Y3PtO (Cmcm) | r2SCAN | density: 7.66 g/cm³ | energy relative to the most stable decomposition products: 63 meV atom⁻¹ | cohesive energy Ec: 6.00 eV per atom | total DOS at the Fermi energy: 0.67 per eV per atom
tetragonal Mg2SnSiP4 (I-4, #82), temperature: 300, mass of: P, mass: 74.9 | Boltzmann equation in r2SCAN, with P's mass set to 74.9 | relative coherence contribution to the lattice thermal conductivity at room temperature (BTE, r2SCAN, one element's mass changed): 0.00 % | four-phonon contribution to the total scattering rate of heat-carrying phonons at room temperature with one element's mass modified (BTE, r2SCAN): 7.0 % | mean free path above which phonons carry half of the heat at room temperature (Boltzmann transport equation, r²SCAN, altered mass for one element): 222.8 nm | r2SCAN phonon thermal conductivity in the a direction at room temperature from Boltzmann transport theory with one element's mass artificially altered: 17.33 W/m·K | κL along b at room temperature (r2SCAN, phonon BTE, modified mass for one element): 17.33 W/m·K | κph ∥ c (300 K, phonon BTE, DFT-r2SCAN, modified mass for one element): 17.81 W/m·K